Co$_7$Mo$_3$Ti$_3$ (R3m), +1.5% biaxial strain in the (11-20) plane; PET-OMAD-S (machine-learned potential); mean atomic volume: 13 Å³/atom
In$_4$Ag$_3$Au (P3m1); GGA-PBE (remark: doubtful: it includes the strain energy of another functional's geometry); formation energy from the elements: 0.0 eV/atom
Al$_2$TiLa$_3$O$_9$ (Cmmm); LAK; density of states N(E) averaged over approximately E$_F$ ± 0.4 eV: 0.167 states/eV per atom; spin polarization near E$_F$: 64.77 %; max. atomic spin moment m$_s$: 0.717 Bohr magnetons
In$_3$YN$_4$ (Cmmm); GGA-PBEsol (remark: doubtful: it includes the strain energy of another functional's geometry); formation energy from the elements: -0.4 eV/atom
SiO$_2$ (silica) (C2), +2% biaxial strain in the (001) plane; Tersoff (force field); elastic strain energy: 5.108 meV atom⁻¹; average in-plane stress (tensile positive): 2.199 GPa
pyrochlore Sc2Si2O7 (Fd-3m), at 6 GPa; GGA-PBEsol; electron effective mass m*: 1.67 m_e
ZrHfSi$_2$O$_8$ (I$\bar{4}$m2); GGA-PBE; cell length a: 6.649 angstrom; c: 6.018 angstrom; density: 5.666 g/cm³; average nearest-neighbor distance ⟨d$_{NN}$⟩: 1.723 angstrom
HfSe$_2$ (hafnium diselenide), two-dimensional structure; optB88-vdW; min. optical phonon freq. at Γ (imag. as negative): 89.76 1/cm
WMoAs2I2 (P-6m2); LDA; mean atomic volume: 21 Å³/atom
Ag3NaCl2Br2 (R-3m), at 1 GPa; LDA; calculated E$_{gap}$: 1.0 eV
VSe$_2$ (vanadium diselenide) (P$\bar{3}$m1), +0.75% biaxial strain in the (0001) plane; PBE+D3(BJ); density of states N(E) averaged over approximately E$_F$ ± 0.4 eV: 0.640 states/eV per atom; max. atomic spin moment m$_s$: 0.452 Bohr magnetons; elastic strain energy: 0.756 meV atom⁻¹; average in-plane stress (tensile positive): 0.986 GPa
KNaH$_2$S$_2$ (Pccm); PET-OMat-S (machine-learned potential) (remark: doubtful: it relaxed to a cell whose proportions differ from the given one's by over 8%); min. optical phonon freq. at Γ (imag. as negative): 73.37 1/cm
ordered In$_{0.75}$Ga$_{0.25}$P (R3m); GFN1-xTB (tight binding); min. optical phonon freq. at Γ (imag. as negative): 39.67 1/cm
IrTi$_3$Si$_4$ (Pm), -1% uniaxial strain along [001]; PET-OMat-S (machine-learned potential); mean atomic volume: 14 Å³/atom
MoTi$_3$CN (Imm2); CHGNet 0.3.0 (machine-learned potential); mean atomic volume: 13 Å³/atom
NiCo$_2$VSi$_2$ (Pmn2$_1$); GGA-PBE; cell length a: 3.631 angstrom; unit-cell edge length b: 5.661 angstrom; c: 6.822 angstrom; density: 6.719 g/cm³; average nearest-neighbor distance ⟨d$_{NN}$⟩: 2.319 angstrom
Co$_8$NbTa$_2$Ti (R3m), -0.8% uniaxial strain along [0001]; GGA-PBEsol; density of states N(E) averaged over approximately E$_F$ ± 0.4 eV: 1.405 states/eV per atom; spin polarization near E$_F$: -5.43 %; max. atomic spin moment m$_s$: 0.228 Bohr magnetons; elastic strain energy: 0.980 meV atom⁻¹; uniaxial stress (tension positive): -3.141 GPa
Mn$_2$CoBaO$_6$ (C2/m); r²SCAN; net spin moment: 0.9 Bohr magnetons per atom
Li$_2$H$_2$SeO$_5$ (P2$_1$), -2.4% uniaxial strain along [001]; GGA-PBEsol; elastic strain energy: 0.951 meV atom⁻¹; uniaxial stress (tension positive): -0.879 GPa
ordered W$_{0.5}$Mo$_{0.5}$Se$_2$, two-dimensional structure; RPBE; ionization potential: 5.1 eV
GaS (gallium(II) sulfide) (R3m), +3.6% uniaxial strain along [0001]; PBEsol+D3(BJ); orientationally averaged effective hole mass (harmonic average): 0.410 m_e; elastic strain energy: 3.489 meV atom⁻¹; uniaxial stress (tension positive): 1.341 GPa
ordered Ni$_2$Ge$_{0.5}$Si$_{0.5}$ (R$\bar{3}$m); optB86b-vdW; mean atomic volume: 13 Å³/atom
SnGe$_2$SiO$_8$ (C2/m), -1% uniaxial strain along [001]; rigid-ion Morse (force field); mean atomic volume: 10 Å³/atom
rock-salt HfC (Fm-3m), -2% uniaxial strain along [001]; PET-MAD-S 1.6 (machine-learned potential); elastic strain energy: 7.698 meV atom⁻¹; uniaxial stress (tension positive): -10.23 GPa
Zn2SeS (P-4m2); CHGNet 0.3.0 (machine-learned potential) (remark: without LO-TO splitting); highest-frequency Γ mode without LO–TO splitting: 250 1/cm
ordered In$_{0.8}$Al$_{0.2}$N (C2/m), +1% biaxial strain in the (001) plane; PBE+D3 (remark: doubtful); orientationally averaged effective hole mass (harmonic average): 0.613 m_e
TaP (tantalum phosphide) (P6$_3$/mmc), at 7.5 GPa; GGA-PBEsol; min. optical phonon freq. at Γ (imag. as negative): 155.7 1/cm
InSrLi$_3$Te$_4$ (P$\bar{4}$3m); SevenNet-0+D3(BJ) (machine-learned potential) (remark: without LO-TO splitting); highest-frequency Γ mode without LO–TO splitting: 330 1/cm
Al2PCl2Br (P2/m), +3% shear strain between [001] and [010]; PBE+D3(BJ) (remark: without LO-TO splitting); highest-frequency Γ mode without LO–TO splitting: 539 1/cm
Sn2HfS6 (P-3m1), -3% biaxial strain in the (0001) plane, other dimensions held; r2SCAN+D3(BJ); calculated E$_{gap}$: 1.2 eV
Zn$_3$PbMgS$_5$ (R3m); PW91 (remark: without LO-TO splitting); highest-frequency Γ mode without LO–TO splitting: 375 1/cm
Rh$_5$Y$_6$Gd$_2$C$_{12}$ (C2/m); PBE+U; formation energy from the elements: -0.4 eV/atom